DFT results

[optB88-vdW//r²SCAN+rVV10] clean W(110), reaction [C6H13S]* + HfCp(NMe2)3 → NMe2* + [C6H13S]Hf(C5H5)(NMe2)2 (HfCp(NMe2)3 = (cyclopentadienyl)tris(dimethylamido)hafnium) at a full inhibitor layer of hexanethiol (bound by HexSH → C6H13S* + ½ H2; 6.1 per nm²), cell footprint 1.48 nm² (remark: not checked against measurements; from a constrained structure, not a true saddle): transition-state energy (relative to the separated reactants) = 14.10 eV, activation barrier (from the adsorbed state) = 14.67 eV
[PBE0-D3(BJ)//ωB97X-D3(BJ)] gaseous ZnBrI, name: bromoiodozinc (remark: not checked against measurements; probably a little low, as the bonds to iodine come out too short): vertical electron affinity = 0.47 eV, anion vertical detachment energy = 2.35 eV
[r²SCAN+rVV10] bare TiN(100) slab, full inhibitor layer of isopropanol (bound by iPrOH → C3H7O* + ½ H2), 1.78 nm² periodic slab, molecular surface concentration 5.0 nm⁻² (remark: its electronic state is in doubt): mean length of the O-Ti bonds to the surface = 1.83 Å, mean Bader charge of a molecule's largest adsorbed fragment = -0.57 e, change in the cell's dipole moment from the uninhibited surface (positive if its positive end points outward) = -0.16 e Å
[DFT-r2SCAN] As-doped Si (Fd-3m, 3.12 at.% substitutional As, 1.5×10²¹ cm⁻³), periodic neutral impurities, r2SCAN lattice of the undoped host, spin-orbit coupling neglected (remark: not checked against measurements): shift of the valence band edge on doping (aligned at the host's cores) = -0.100 eV, spectral weight kept by the valence band edge = 98 %, share of the valence band edge on As = 3.2 %, shift of the conduction band edge on doping (aligned at the host's cores) = -0.110 eV, spectral weight kept by the conduction band edge = 94 %, share of the conduction band edge on As = 7.0 %
[LAK ΔSCF on r²SCAN geometries] glassy InGaZnO4, In atom (with a share of the trapped electrons; neighbours O at 2.12, 2.18, 2.26 and 2.31 Å; nearest metal In at 2.84 Å; 2.08 Å from the defect) at an O vacancy (charge 0; the missing O was bonded to 2 In, 1 Ga and 1 Zn; nearest metals In at 2.0 Å, In at 2.1 Å, Ga at 2.4 Å, Zn at 2.4 Å and In at 3.2 Å) (remark: not checked against measurements; a learned potential made the glass): core-level In 3d binding-energy shift (relative to its element's mean in the defect-free film) = -0.41 eV
[r²SCAN+rVV10] hydrogen-passivated Si(111) surface with one H per outermost Si atom, F atom (in CHF2; bonded to C; one of 2 alike) of reacted CF2 (turned into CHF2 (with H from the slab, on Si)), adsorption density 0.87 nm⁻² (remark: other products may be lower): bond length F-C = 1.38 Å, height above the adsorbate-free surface's top heavy atom = 2.4 Å
[rev-vdW-DF2//r²SCAN+rVV10] H-covered GaN(0001), with one Mg atom in the nearest like top site that isn't bonded to the site, reaction H* + H* → H2(g) (recombinative desorption) at two neighbouring top atoms (Ga-H and Ga-H), θ_H = 0.75 ML, cell area 1.05 nm² (remark: not checked against measurements; other bonds change too; the surface rearranged as it relaxed): reaction energy (to the separated products) = 0.23 eV, reaction energy (to the adsorbed products, before desorption) = 0.09 eV, desorption energy of the gaseous product = 0.14 eV
[CCSD(T)//ωB97X-D3(BJ)] the gas-phase dissociative electron attachment e⁻ + CoCl2(NH2) → CoCl2 + NH2⁻ (remark: not checked against measurements): thermochemical threshold energy at 0 K = 0.71 eV